crystal	space group	system	functional	result	experiment
orthorhombic Sc5AsSe4	Immm	-	r2SCAN	density 5.01 g/cm³; energy above competing phases 20 meV/atom; cohesive energy 5.10 eV/atom; states at Fermi level 0.54 per eV per atom	-
PdF2-type MgF2	-	-	r2SCAN	bulk modulus 116 GPa	bulk modulus 123 GPa (PdF2 type)
monoclinic Ca2GaSbN4	P2_1	-	r2SCAN	volume 14 Å³ per atom	-
orthorhombic barium aluminum fluoride BaAlF5	P2_12_12_1	-	diffusion Monte Carlo on cohesion (with LDA's fixed nodes, against r2SCAN)	correction by diffusion Monte Carlo to the cohesive energy 0.06 eV per atom	-
triclinic Hf15SiO32	P1	gap: HSE06, wavelength: 589, thickness: 500	r2SCAN with independent particles and HSE06's gap, where absorption reaches 1 per μm	photon energy at which absorption reaches 1 per μm 5.97 eV	-
tetragonal intermetallic MnIn3 (001)	P4_2/mnm	-	r2SCAN	surface energy 0.7 J/m²	-
hexagonal intermetallic NdCoZn4 (21-31)	P-6m2	-	r2SCAN	surface energy 1.3 J/m²	-
orthorhombic intermetallic La2NiCu3	Pmm2	-	r2SCAN+DMFT at 600 K with a fixed double counting, paramagnetic	paramagnet's gap by DMFT 0.0 eV; mass enhancement by DMFT 1.04; largest instantaneous local moment along one axis by DMFT 0.95 μB; paramagnet's largest lasting local moment along one axis by DMFT 0.04 μB	-
Lu3Os4Si13	Pm-3n	-	r2SCAN	volume 17 Å³ per atom	-
cubic Rb3AsS4 (100)	I-43m	-	r2SCAN	surface energy 0.3 J/m²	-
orthorhombic Al5Sb3Te3	Pmm2	-	r2SCAN	electronic permittivity by r2SCAN 8.49	-
Ti5VC6	C2/m	-	derived from r2SCAN and from the RPA on formation and cohesion (on r2SCAN's orbitals)	excess of the RPA's formation energy over the functional's 0.061 eV per atom	-